Within DFT-PBE, 3R-AgNiO2 (space group R-3m) is found to have a magnetization M of 0.0 μB/atom.